{"compound": "bond scission in a free HfCl3(OCH2CF3) molecule to form HfCl3 and OCH2CF3", "method": "ωB97M-V//ωB97X-D3(BJ)", "remark": "not checked against measurements", "bond dissociation energy (BDE) at 0 K [eV]": 5.37}
{"compound": "splitting of a free OsO3F molecule into neutral OsO3 and F fragments", "method": "ωB97M-V//ωB97X-D3(BJ)", "remark": "not checked against measurements", "bond dissociation energy (BDE) at 0 K [eV]": 2.58}
{"compound": "gas-phase dissociation Ru(acac)2(CO)2 → Ru(acac)(CO)2 + acac", "system": "acac: acetylacetonato", "method": "B2GP-PLYP-D3(BJ)//ωB97X-D3(BJ)", "remark": "not checked against measurements", "bond dissociation energy (BDE) at 0 K [eV]": 3.24}
{"compound": "bond scission in a free SiF4(NH3) molecule to form SiF4 and NH3", "method": "PBE0-D3(BJ)//ωB97X-D3(BJ)", "remark": "not checked against measurements", "bond dissociation energy (BDE) at 0 K [eV]": 0.34}